First-principles data

Q: What does DFT (PBE) give for monoclinic RuPdNi2Si4 (Pm) (+0.75% uniaxial deformation along [010])?
A: The DOS within ~0.2 eV of E_F is 0.258 states/eV per atom.

Task: estimate the DFT-LDA result for orthorhombic InAgO (Cmme).
Answer: formation enthalpy -0.43 eV atom⁻¹

Task: estimate the DFT (PBEsol) result for AgZn2GaO4 (P2/m).
Answer: m_e* 0.42 m₀

Task: estimate the DFT-LDA result for orthorhombic ordered In0.5Al0.5P0.5Sb0.5 (Pmm2) (-3% strain along [001], no Poisson relaxation) (remark: without LO-TO splitting).
Answer: highest Γ-point phonon frequency 391 cm-1

Q: What does DFT-LDA give for SnSi2Ge3 (P3m1)?
A: The formation enthalpy is 0.07 eV atom⁻¹.

Task: estimate the DFT (PBEsol) result for trigonal Zr2Si4C3Ge3 (P3m1).
Answer: density 4.356 g/cm3, average nearest-neighbor distance ⟨d_NN⟩ 2.138 Å, cell length a 3.730 Å, lattice parameter c 17.36 Å and mean distance between the Zr site and its first-shell neighbors 2.159 Å

Q: What does DFT-LDA give for Hf4AuCuAl6 (C2/m) (-0.5% biaxial strain in the (001) plane)?
A: The DOS within ~0.4 eV of E_F is 0.653 states/eV per atom.

Q: What does B3PW91 give for trigonal Cd2AsCl (P3m1) ((0001) biaxial strain, ε = +1.2%) (remark: doubtful: the run may have ended in a false, metastable or unconverged electronic or spin state)?
A: The computed smallest valence-to-conduction band gap at the same k-point is 0.536 eV.